* B$_2$NP [P3m1], Ge$_{\mathrm{P}}$, 25% Ge doping: DFT (PBE) computed energy of the lowest unoccupied state relative to the highest occupied state 0.000 eV
* ordered WS$_{0.75}$Se$_{0.75}$Te$_{0.5}$ [P3m1], Sb$_{\mathrm{Te}}$ (site 1 of 2), on 1 of 6 sublattice sites: r2SCANh computed energy of the lowest unoccupied state relative to the highest occupied state 0.164 eV, max. atomic spin moment m$_s$ 0.111 Bohr magnetons
* ordered Si$_{0.5}$Ge$_{0.5}$ [P$\bar{3}$m1], neutral V$_{\mathrm{Ge}}$ (next to 4 Ge), -1.2% biaxial strain in the (0001) plane, 32-atom supercell: DFT-LDA computed energy of the lowest unoccupied state relative to the highest occupied state 0.000 eV
* BiSb$_5$Te$_6$ [P3m1], Ge$_{\mathrm{Sb}}$ (site 5 of 5), 20% Ge doping: HSE06 hybrid DFT computed energy of the lowest unoccupied state relative to the highest occupied state 0.000 eV
* ordered Ga$_{0.25}$Al$_{0.75}$Sb$_{0.5}$As$_{0.5}$ [Pm], neutral V$_{\mathrm{Al}}$ (site 3 of 3), 32-atom simulation cell: DFT (PBEsol) computed energy of the lowest unoccupied state relative to the highest occupied state 0.000 eV
* Mg$_3$Ti$_2$O$_7$ [Cmc2$_1$], vanadium incorporated on the titanium sublattice, 12.5% V doping: HSE03 computed energy of the lowest unoccupied state relative to the highest occupied state 2.676 eV, total spin moment per cell 1 Bohr magnetons, max. atomic spin moment m$_s$ 0.963 Bohr magnetons
* Al2NP [Cm], under -2.25% of biaxial strain in the (10-10) plane (on the ordered crystal's own axes): HSE06 hybrid DFT computed energy of the lowest unoccupied state relative to the highest occupied state 0.072 eV
* Ga$_5$AlP$_3$As$_3$ [Pm], neutral V$_{\mathrm{P}}$ (site 1 of 3), 24-atom simulation cell: DFT (PBE) (remark: doubtful: the moment doesn't fit the electron count, so bands are partly filled on this k-mesh) computed energy of the lowest unoccupied state relative to the highest occupied state 0.000 eV
* HgSe (mercury selenide) [R3m], at a (111) biaxial strain of -1.2%: DFT-LDA computed energy of the lowest unoccupied state relative to the highest occupied state 0.000 eV
* ordered Sn$_{0.625}$Si$_{0.375}$ [Cm]: DFT (PBEsol) computed energy of the lowest unoccupied state relative to the highest occupied state 0.000 eV
* Hg$_6$S$_2$Se$_3$Te [P3m1], Br$_{\mathrm{S}}$ (site 2 of 2), on 1 of 8 sublattice sites: DFT-LDA computed energy of the lowest unoccupied state relative to the highest occupied state 0.000 eV
* ordered In$_{0.5}$Al$_{0.5}$N [Cm], C$_{\mathrm{N}}$ (site 2 of 6), on 1 of 18 sublattice sites: r2SCAN meta-GGA computed energy of the lowest unoccupied state relative to the highest occupied state 0.378 eV
* ordered InSe$_{0.75}$S$_{0.25}$ [P3m1], As$_{\mathrm{S}}$, on 1 of 4 sublattice sites: PBE+D3(BJ) (remark: doubtful: the moment doesn't fit the electron count, so bands are partly filled on this k-mesh) computed energy of the lowest unoccupied state relative to the highest occupied state 0.000 eV
* trigonal Se [P3221], neutral H interstitial, 27-atom cell: PBE+D3(BJ) (remark: doubtful: it relaxed to a cell whose proportions differ from the given one's by over 8%) computed energy of the lowest unoccupied state relative to the highest occupied state 0.000 eV
* W4Se5Te3 [Pm], neutral W-on-Se antisite (site 2 of 5), 24-atom cell: PBE+rVV10L computed energy of the lowest unoccupied state relative to the highest occupied state 0.000 eV
* Ba$_2$SrSn$_3$O$_9$ [P$\bar{3}$m1], Cl$_{\mathrm{O}}$ (4-fold site), on 1 of 18 sublattice sites: BLYP computed energy of the lowest unoccupied state relative to the highest occupied state 0.000 eV
* CrReO$_4$ [P$\bar{4}$3m], In$_{\mathrm{Cr}}$, on 1 of 8 sublattice sites: DFT (PBEsol) computed energy of the lowest unoccupied state relative to the highest occupied state 0.000 eV
* chalcopyrite cadmium tin arsenide, Al$_{\mathrm{Cd}}$, 12.5% Al doping: WC computed energy of the lowest unoccupied state relative to the highest occupied state 0.000 eV
* TaSe$_2$ (tantalum diselenide), neutral V$_{\mathrm{Ta}}$ in a sheet, 36-atom simulation cell: DFT (PBEsol) computed energy of the lowest unoccupied state relative to the highest occupied state 0.000 eV
* Ta$_2$O$_5$ (tantala) [Cmmm], N$_{\mathrm{O}}$ (site 3 of 3), 5% N doping: HSE06@PBE computed energy of the lowest unoccupied state relative to the highest occupied state 2.455 eV, total spin moment per cell 1 Bohr magnetons, max. atomic spin moment m$_s$ 0.246 Bohr magnetons
* cotunnite strontium fluoride, O$_{\mathrm{F}}$ (3-fold site), on 1 of 16 sublattice sites: PBE0@PBE computed energy of the lowest unoccupied state relative to the highest occupied state 4.478 eV, total spin moment per cell 1 Bohr magnetons, max. atomic spin moment m$_s$ 0.505 Bohr magnetons
* Ge$_5$Si [P6$_3$mc], neutral Ge$_{\mathrm{Si}}$, 48-atom simulation cell: DFT (PBE) computed energy of the lowest unoccupied state relative to the highest occupied state 0.024 eV
* chalcopyrite copper indium diselenide [I$\bar{4}$2d], at a (001) biaxial strain of +1.5%: PBE+D3(BJ) computed energy of the lowest unoccupied state relative to the highest occupied state 0.030 eV
* GaSb (gallium antimonide) [I$\bar{4}$m2], Te$_{\mathrm{Sb}}$, biaxial ε$_∥$ = +3% on (001), doping level 1/16: DFT (PBE) computed energy of the lowest unoccupied state relative to the highest occupied state 0.000 eV